First-principles data

NpCdBr6 (C2/m) was studied in HSE06, where its calculated minimum direct band gap equals 2.88 eV.